Computed values

| Compound | System | Functional | Remark | Result |
|---|---|---|---|---|
| Ga-Zn-O in the amorphous phase (Ga:Zn at. ratio 1:2) | Zn atom (bonded to 4 O; 3.74 Å from the defect) at an O vacancy holding one H (charge -1; as H on metal; the missing O was bonded to 1 Ga and 3 Zn; nearest metals Zn at 1.5 Å, Zn at 1.6 Å, Zn at 1.8 Å, Zn at 2.0 Å and Zn at 3.3 Å) | HSE06 on r²SCAN geometries | such values missed their lab check; a learned potential made the glass; metals trap two of the electrons, and in HSE06 such forms are almost never as stable as charge +1 | ⁶⁷Zn quadrupolar coupling constant C_Q -21.7 MHz |
| a-In–Ga–Zn–O with cation ratio In:Ga:Zn = 1:2:1 | Zn atom (bonded to 5 O at 2.00 to 2.24 Å), no defects, quench #4 | DFT-r2SCAN | such values missed their lab check; a learned potential made the glass | ⁶⁷Zn quadrupolar coupling constant C_Q 22.0 MHz; electric field gradient asymmetry parameter 0.20 |
| a-InGaZnO₄ model prepared by cooling at 3 K/ps | Zn atom (bonded to 4 O; 2.07 Å from the defect) at an O vacancy (charge +2; the missing O was bonded to 1 In, 1 Ga and 2 Zn; nearest metals Zn at 2.1 Å, In at 2.2 Å, Zn at 2.3 Å, Ga at 2.6 Å and Ga at 3.6 Å) | LAK on r²SCAN geometries | such values missed their lab check; a learned potential made the glass; includes a lasting rearrangement of the glass | ⁶⁷Zn quadrupolar coupling constant C_Q -22.3 MHz |
| amorphous In-Ga-Zn oxide (In:Ga:Zn = 1:1:4) | Zn atom (bonded to 4 O at 1.94 to 2.13 Å), defect-free, quenched sample 1 | r²SCAN with semicore states | such values missed their lab check; a learned potential made the glass | ⁶⁷Zn quadrupolar coupling constant C_Q 18.7 MHz |
| amorphous Ga-Zn oxide (Ga:Zn = 5:1) | Zn atom (bonded to 4 O; 2.39 Å from the defect) at interstitial H (charge -1; as a hydroxyl; nearest metals Ga at 2.3 Å, Zn at 2.4 Å, Ga at 2.5 Å, Ga at 2.6 Å and Ga at 2.7 Å) | LAK on r²SCAN geometries | such values missed their lab check; a learned potential made the glass; metals trap two of the electrons, and in HSE06 such forms are almost never as stable as charge +1; includes a lasting rearrangement of the glass | ⁶⁷Zn quadrupolar coupling constant C_Q 22.1 MHz |
| a-In–Ga–Zn–O with cation ratio In:Ga:Zn = 2:1:3 | Zn atom (bonded to 4 O; to 3 O without the defect; 2.99 Å from the defect) at an O vacancy holding one H (charge +1; as H on metal; the missing O was bonded to 2 In, 1 Ga and 1 Zn; nearest metals In at 2.1 Å, In at 2.3 Å, Ga at 2.3 Å, Zn at 3.0 Å and Zn at 3.4 Å) | HSE06 on r²SCAN geometries | such values missed their lab check; a learned potential made the glass | ⁶⁷Zn quadrupolar coupling constant C_Q -30.4 MHz |
| a-In–Ga–Zn–O with cation ratio In:Ga:Zn = 3:1:2 | Zn atom (bonded to 5 O; 3.71 Å from the defect) at an O vacancy holding two H (charge +2; as one H on metal and a hydroxyl; the missing O was bonded to 2 In, 1 Ga and 1 Zn; nearest metals In at 2.0 Å, In at 2.2 Å, Ga at 2.2 Å, Zn at 2.9 Å and Ga at 3.4 Å) | HSE06 on r²SCAN geometries | such values missed their lab check; a learned potential made the glass | ⁶⁷Zn quadrupolar coupling constant C_Q 15.2 MHz |
| a-In–Ga–Zn–O with cation ratio In:Ga:Zn = 5:1:6 | Zn atom (bonded to 4 O; 3.59 Å from the defect) at an O vacancy holding one H (charge -1; as H on metal; the missing O was bonded to 2 In and 2 Zn; nearest metals Zn at 1.8 Å, In at 2.0 Å, Zn at 2.3 Å, In at 2.7 Å and In at 3.7 Å) | DFT-r2SCAN | such values missed their lab check; a learned potential made the glass; it may ionize in a larger cell; metals trap two of the electrons, and in HSE06 such forms are almost never as stable as charge +1 | ⁶⁷Zn quadrupolar coupling constant C_Q -12.0 MHz; electric field gradient asymmetry parameter 0.70 |